DFT results

Cu6V2S4TeSe3 in Cm, #8, biaxially strained by +1% in the (001) plane by GGA-PBEsol -> volume 20.6 Å³ per atom
CBrAs in R3m by r2SCAN+D3(BJ) -> theoretical minimum vertical band gap 3.194 eV
Cr4FeAl2O (chromium iron aluminum oxide) in P-3m1, #164 by GGA-PBEsol -> enthalpy of formation -0.23 eV atom⁻¹
NbRu8 in I4/mmm by vdW-DF -> density of electronic states g(E) within roughly 0.2 eV on either side of the Fermi level 1.171 states/eV per atom
CdPbHg4Se2Te4 in C2 by HSE (remark: doubtful) -> average electron effective mass 0.57 m_0
Rh-Co compound RhCo7 in P-6m2, #187, biaxially strained by +1.2% in the (11-20) plane by r²SCAN -> length of lattice vector a 5.072 angstrom, cell parameter along the c axis 4.109 angstrom, D_calc 9.464 g/cm³, mean nearest-neighbour distance 2.474 angstrom, shortest Rh nearest-neighbour distance 2.491 angstrom, largest Rh–ligand distance in the first coordination shell 2.545 angstrom
CdAs2 (cadmium arsenide) in I4122, #98 by GGA-PBEsol (remark: doubtful: the gap is so narrow that the bands may be inverted) -> average electron effective mass 0.20 m_0 [measured: electron mass = 0.2 m_e]
Mn-Pt-In compound MnPt6In in P4/mmm, #123 by GGA-PBEsol (remark: doubtful) -> magnetocrystalline anisotropy K per atom (K > 0 for an easy axis) -0.029 meV/atom, volumetric magnetocrystalline anisotropy Kmc (positive for easy axis, negative for easy plane) -0.310 MJ/m³